rhodium aluminide (RhAl) (space group Pm-3m), vacancy-assisted tungsten migration, at an Al lattice site with a paired Al vacancy, rich limits bounded by the pure elements or by spontaneously forming vacancies, no competing compounds included by optB86b-vdW on r²SCAN geometries (remark: the same calculation in r2SCAN missed its lab check; diffusion in real samples may be far faster) => activation energy of diffusion with equilibrium vacancies, Rh-rich 3.11 eV, activation energy of diffusion with equilibrium vacancies, Al-rich 4.84 eV
Mo3Si (space group Pm-3n), Mn migration by the vacancy mechanism, on Mo's site, paired with a vacancy of Mo, rich limits set by the pure elements or spontaneous vacancies, ignoring other compounds by PBEsol on r²SCAN geometries (remark: the same calculation in r2SCAN missed its lab check; an upper bound; diffusion in real samples may be far faster) => activation energy of diffusion with equilibrium vacancies, Mo-rich 4.67 eV, activation energy of diffusion with equilibrium vacancies, Si-rich 4.17 eV